cubic Laves phase Al2La in Fd-3m, r2SCAN structure by r2SCAN + spin-orbit coupling -> ballistic conductance per unit area across the (001) plane 0.452 ×10¹⁵ S/m², ballistic conductance per unit area across the (110) plane 0.445 ×10¹⁵ S/m², ballistic conductance per unit area across the (111) plane 0.452 ×10¹⁵ S/m²
C49 hafnium disilicide in Cmcm, r2SCAN structure, axes c < a < b by PBEsol -> ballistic conductance per unit area across the (001) plane 0.419 ×10¹⁵ S/m², ballistic conductance per unit area across the (100) plane 0.370 ×10¹⁵ S/m², ballistic conductance per unit area across the (010) plane 0.236 ×10¹⁵ S/m², ballistic conductance per unit area across the (110) plane 0.365 ×10¹⁵ S/m², ballistic conductance per unit area across the (101) plane 0.389 ×10¹⁵ S/m², ballistic conductance per unit area across the (011) plane 0.412 ×10¹⁵ S/m²
Y3Cu4Ge4 in Immm, r2SCAN structure, axes a < b < c by LAK -> ballistic conductance per unit area across the (111) plane 0.282 ×10¹⁵ S/m²
ScIr3B4 in P6_3/m, r2SCAN structure by LAK -> ballistic conductance per unit area across the (0001) plane 0.152 ×10¹⁵ S/m², ballistic conductance per unit area across the (10-10) plane 0.124 ×10¹⁵ S/m², ballistic conductance per unit area across the (11-20) plane 0.124 ×10¹⁵ S/m², ballistic conductance per unit area across the (10-11) plane 0.144 ×10¹⁵ S/m²